When an O atom (of a hydroxyl; neighbours Ga at 1.99 Å (which has 4 O), In at 2.25 Å (5 O), In at 2.30 Å (6 O); H at 1.025 Å; 1.02 Å from the defect) at interstitial H (charge -1; as a hydroxyl; nearest metals In at 2.6 Å, In at 2.7 Å, Ga at 2.7 Å, In at 2.8 Å and In at 3.0 Å) in amorphous In-Ga-Zn-O (In:Ga:Zn = 2:1:2) is calculated with LAK on r2SCAN geometries (remark: such values missed their lab check; a learned potential made the glass; it may ionize in a larger cell; metals trap two of the electrons, and in HSE06 such forms are almost never as stable as charge +1; includes a lasting rearrangement of the glass), the C_Q(¹⁷O) is -3.34 MHz and the quadrupolar asymmetry parameter ηQ is 0.73.
When the removal of one surface atom as MgF2(g) on fluorinated MgO(111), with 13.1 bridging F per nm², after adsorbing 6.6 HF per nm² (0.92 nm² cell) is calculated with HSE06//r2SCAN+rVV10 (remark: not checked against measurements; a rebuilt layer, which a real surface needn't reach; an upper bound), the E_rem, lowest value among the sites found, any ligands sourced from the surface is 4.09 eV.
When R3m-phase InGaZnO₄ doped on the In site at Ce/(Ce + In) = 11.1 at.% (1.4×10²¹ Ce atoms/cm³) (crystal with Ga and Zn in separate layers, periodic array of neutral dopants, at the undoped r2SCAN lattice, no spin-orbit coupling) is calculated with DFT (r2SCAN) (remark: not checked against measurements; dopant states pin the Fermi level, so the carrier count is an estimate), the band velocity relative to the undoped band's (corrected for the array's band folding, conduction band, at the level that 0.5 electrons per dopant would reach) is 0.97, the spectral weight kept by the unfolded band (conduction band, at the level that 0.5 electrons per dopant would reach) is 88 %, the share of the band on Ce (conduction band, at the level that 0.5 electrons per dopant would reach) is 4.8 % and the share of the band on the replaced atom before doping (conduction band, at the level that 0.5 electrons per dopant would reach) is 3.0 %.
We ran DD-r2SCAN on B_N in h-boron nitride [P6₃/mmc, No. 194] (net spin 0 μB at charge 0 and 1 μB at charge -1) (remark: such values missed their lab check) and found that its 0 K emission peak width (FWHM) for capture of a CBM electron by the 0 charge state is 0.42 eV and its emission FWHM at 0 K for hole capture in charge state -1 is 0.45 eV.
When O₂ adsorbed on GaAs(110) with one OH on each top Ga and one H on each top As (coverage 0.74 per nm², intact) is calculated with r2SCAN+rVV10 (remark: the surface is metastable, as it has a lower form; a bond of the surface opens), the E_def,surf is 3.26 eV, the adsorbate distortion energy is 1.59 eV, the interaction term of the adsorption energy, with adsorbate and surface in their deformed geometries is -5.40 eV, the adsorption energy contribution from nonlocal vdW correlation is -0.21 eV, the adsorption-induced change in zero-point energy is 0.06 eV and the largest harmonic wavenumber of the adsorbed species is 865 cm^-1.
We ran DFT (r2SCAN) on an O atom (bonded to 3 In; 3.85 Å from the defect) at interstitial H (charge -1; as a hydroxyl; nearest metals Ga at 2.4 Å, In at 2.6 Å, Ga at 2.8 Å, In at 3.0 Å and In at 3.1 Å) in a-InGaO (In:Ga = 2:1) (remark: not checked against measurements; a learned potential made the glass; metals trap two of the electrons, and in HSE06 such forms are almost never as stable as charge +1; without the cell's charged background, about 0.2 eV higher per unit of positive charge; with the core hole its sign may differ) and found that its initial-state O 1s core-level shift (CLS) from the mean O binding energy in the defect-free film is -0.77 eV and its initial-state oxygen 1s core-electron binding energy minus that of the same atom without the defect is -0.10 eV.
We ran harmonic transition-state theory on rev-vdW-DF2 on the reaction Zr(CH3CH(CH2)CH3)CpCl2* → ZrCpCl2* + CH3CH(CH2)CH3* on Al-terminated D023-ZrAl3(110) (remark: this method missed its lab check on barriers; the barrier may be too low, as DFT didn't follow the whole path) and found that its log10 k_fwd (s⁻¹) at 200 °C is 11.5, its log10 k_fwd (s⁻¹) at 300 °C is 11.7, its log10 k_fwd (s⁻¹) at 400 °C is 11.8 and its lg(k_rev/s⁻¹) at 300 °C, site-normalised, unit coverages is 3.5.
When an O atom (in a molecule with no bond to the surface; bonded to C; accepting 2 H bonds from O) of intact adsorbed benzaldehyde on Si(100)-2×1 surface saturated with H–Si–Si–OH dimers, all oriented the same way within a row (coverage 0.85 per nm²) is calculated with HSE06 ΔSCF on r2SCAN+rVV10 geometries (remark: its lab check passed, but had no case like this; the surface is metastable, as it has a lower form; at best metastable, as a reacted form is lower; less sure, as electrons probably drifted into a level that the hole pulls down), the binding energy Eb of the oxygen 1s level with respect to the vacuum level of the surface without adsorbates (calibrated to one measured line) is 537.20 eV.
When the Ga_Hf–C_O center in HfZrO₄ (hafnium zirconate) [Pc, No. 7] (an ordered alloy, in its lowest form at each charge) is calculated with hybrid DFT (HSE06) (remark: not checked against measurements), the ΔV_rel (q = -3, EF = EV) is 9.8 Å3, the relaxation volume ΔV_rel of the -3 charge state, Fermi energy at the conduction band edge is 4.6 Å3, the sensitivity of the defect formation energy to biaxial tensile strain in the (001) plane, charge state -3, electron chemical potential at the VBM is -133 meV/% and the formation energy strain slope, uniaxial tension ∥ [100], q = -3, EF − E_VBM = 0 is 33 meV/%.
We ran r2SCAN on HSE06 geometries on the Ta_Hf–C_O center in monoclinic hafnium(IV) oxide [P2₁/c, No. 14] (charge +2, spin 1/2, on the O site with 3 Hf at a mean 2.08 Å, about C1 symmetry, nucleus: Hf with 7 O at 2.04 to 2.30 Å, 3.07 Å from the atom with the most spin) and found that its Voronoi spin population of the atom is 0.006 electrons.
We ran LDA on r2SCAN+rVV10 geometries on a free-standing (0001) film of 7 cation layers cut from wurtzite (P63mc) AlN (2×2 cell, with 3 × (OH⁻ added on the positive face and H⁺ added on the negative face), doped with 1 Y for Al per 33 Å² cell, dopants in the outermost cation layer at the polarization's negative face) (remark: not checked against measurements; includes a lasting rearrangement of the host) and found that its solution energy (taking up rock-salt YN and giving off wurtzite AlN) is 2.444 eV per Y.
When an In atom (bonded to 5 O and 1 H; to 6 O without the defect; 1.97 Å from the defect) at interstitial H (charge -1; as H on metal; nearest metals In at 1.9 Å, In at 2.0 Å, In at 2.2 Å, In at 3.0 Å and Zn at 3.3 Å) in a-InZnO (In:Zn = 2:1) is calculated with LAK on r2SCAN geometries (remark: such values missed their lab check, which had only other elements; a learned potential made the glass; usually not the lowest form at this charge; includes a lasting rearrangement of the glass), the ¹¹⁵In quadrupolar coupling constant C_Q is -100 MHz.
We ran r2SCAN with HSE06 band edges on La_Si in Si₂CN₄ (silicon carbodiimide nitride) [Aea2, No. 41] (with chemical potentials relative to the elements of -5.03 eV for La and -2.98 eV for Si) (remark: the host itself is unstable; the chemical potentials are unsure; not converged with the cell's size; not checked against measurements) and found that its E_form at the VBM (q = +2) is 3.60 eV, its E_form at the VBM (q = -1) is 5.16 eV, its E_form at the VBM (q = -2) is 10.54 eV and its defect formation enthalpy with the Fermi energy at midgap is 2.27 eV.
We ran HSE06 ΔSCF on an O atom (bonded to 1 Al at 1.77 Å and 2 Zr at 1.96 to 2.62 Å; 1.5 Å from the defect's centre; 0.3 Å into the amorphous ZrO2 from the interface) at an O vacancy (charge +2; 1.1 Å into the amorphous Al2O3 from the interface) in a stack of amorphous ZrO₂/amorphous Al₂O₃ heterostructure (remark: atoms' shifts narrowly missed their lab check; one small model of the interface) and found that its ΔEB(O 1s) referenced to the average line position inside the a-ZrO₂ layer without the defect is 0.99 eV.
When the ligand transfer F* + SiHCl(CH3)2 → H* + SiFCl(CH3)2, which hands H to a top Al atom (originally bonded to 6 F) on 6-fold site of α-AlF₃(01-12) (1.92 nm² cell) is calculated with r2SCAN+rVV10 (remark: this method missed its lab check on barriers; a higher saddle may lie on the way; a lower path may exist; the barrier may be largely the molecule's release from another site), the Ea from the adsorbed state is 1.02 eV, the ΔETS (relative to the separated reactants) is -0.09 eV, the reverse barrier height referenced to the adsorbed products is 0.86 eV and the highest overall barrier between any state and a later state, with the desorption step counted is 1.62 eV.
We ran harmonic transition-state theory on RPBE//rev-vdW-DF2 on the reaction N2H4* → 2 NH2* on Ru(10-15) precovered with 1.2 dmpd per nm² (1.69 nm² cell, dmpd: 2,4-dimethylpentadienyl) and found that its log10 k_fwd (s⁻¹) at 200 °C is 10.0, its log10 k_fwd (s⁻¹) at 300 °C is 10.7, its log10 k_fwd (s⁻¹) at 400 °C is 11.2 and its lg(k_rev/s⁻¹) at 300 °C, site-normalised, unit coverages is -12.7.